First-principles data

At the SevenNet-l3i5 (machine-learned potential) level, Mn4GaTl in Cmmm (remark: doubtful: it relaxed to a cell whose proportions differ from the given one's by over 8%) shows a bulk modulus B0 of 110 GPa.
According to SevenNet-l3i5 (machine-learned potential), orthorhombic CuCo in Pmma, orthorhombic has a bulk modulus B0 of 196 GPa.
According to PET-OMat-S (machine-learned potential), rhombohedral VNi2Si3 in R3m, rhombohedral has a bulk modulus B0 of 149 GPa.
At the PET-OMat-S (machine-learned potential) level, FeCu2Al4 in R3m (R3m order with 75% unlike pairs) shows a bulk modulus B0 of 110 GPa.
At the DFT (PBEsol) level, monoclinic NaHgSe in C2/m, monoclinic shows a bulk modulus B0 of 14 GPa.
At the MACE-MPA-0 (machine-learned potential) level, tetragonal V4Fe2NiPtSn4 in I-4, tetragonal (on the lattice of Nb4Fe2NiPtSn4) shows a bulk modulus B0 of 93 GPa.
According to WC, cubic RuNi3 in Pm-3m, cubic has a bulk modulus B0 of 255 GPa.
According to DFT (r2SCAN), Sc3Al in Pm-3m (on the lattice of Sc3Sn) has a bulk modulus B0 of 53 GPa.
According to SG4, cubic BaPtZn3 in Pm-3m, cubic has a bulk modulus B0 of 71 GPa.
According to DFT (r2SCAN), tetragonal Cr7Ga in I4/mmm, tetragonal (remark: doubtful) has a bulk modulus B0 of 114 GPa.
At the DFT (r2SCAN) level, half-Heusler LuNiSb in F-43m shows a bulk modulus B0 of 106 GPa.
At the PET-OMat-S (machine-learned potential) level, trigonal HgCuSSe in P3m1, trigonal shows a bulk modulus B0 of 56 GPa.
At the hybrid DFT (HSE06) level, tetragonal Al7PSb6 in I-4m2, tetragonal shows a bulk modulus B0 of 60 GPa.
According to DFT (PBEsol), rhombohedral Cd4HgSTe4 in R3m, rhombohedral has a bulk modulus B0 of 44 GPa.
According to DFT (PBEsol), NaUO3 in Pm-3m has a bulk modulus B0 of 142 GPa.
According to hybrid DFT (HSE06), rhombohedral LuAsO3 in R3m, rhombohedral has a bulk modulus B0 of 81 GPa.
According to hybrid DFT (HSE06), rhombohedral Sc4CoPd2Zn in R-3m, rhombohedral has a bulk modulus B0 of 106 GPa.
At the MACE-MPA-0 (machine-learned potential) level, Li8SnPbO8 in Amm2 shows a bulk modulus B0 of 73 GPa.
According to r2SCAN+rVV10, monoclinic Si3O4 in P21/c, monoclinic has a bulk modulus B0 of 161 GPa.
At the BEEF-vdW level, double perovskite NaBa2O6I shows a bulk modulus B0 of 75 GPa.
According to DFT (PBEsol), monoclinic Nb2V2C3 in C2/m, monoclinic has a bulk modulus B0 of 240 GPa.
According to MACE-MPA-0 (machine-learned potential), Ba2CoOsO6 in I4/mmm (on the lattice of Sr2CoOsO6) has a bulk modulus B0 of 157 GPa.
According to SevenNet-0+D3(BJ) (machine-learned potential), triclinic C11H20N2S3 in P1, triclinic has a bulk modulus B0 of 15 GPa.
According to DFT (r2SCAN), orthorhombic Sc2TiN3 in Cmmm, orthorhombic has a bulk modulus B0 of 237 GPa.
According to DFT (r2SCAN), HfAu4Ag in C2/m (remark: doubtful: it relaxed to a cell whose proportions differ from the given one's by over 8%) has a bulk modulus B0 of 134 GPa.
According to hybrid DFT (HSE06), tetragonal CrMnAl2 in P4/mmm, tetragonal (remark: doubtful) has a bulk modulus B0 of 40 GPa.
According to PET-OMat-S (machine-learned potential), tetragonal Ca2SbH in P4/nmm, tetragonal has a bulk modulus B0 of 41 GPa.
At the DFT (PBEsol) level, Ni5Co2Sn in I4/mmm shows a bulk modulus B0 of 204 GPa.
According to MACE-MPA-0 (machine-learned potential), orthorhombic MoWRu2Co4 in Amm2, orthorhombic has a bulk modulus B0 of 254 GPa.
At the SevenNet-l3i5+D3(BJ) (machine-learned potential) level, monoclinic LuInCl2Br4 in C2, monoclinic shows a bulk modulus B0 of 13 GPa.
According to PET-OMat-S (machine-learned potential), tetragonal Ru4LiGaGe2 in P4/mmm, tetragonal has a bulk modulus B0 of 187 GPa.
According to EAM (force field), rhombohedral Ta4Mo3 in R3m, rhombohedral has a bulk modulus B0 of 220 GPa.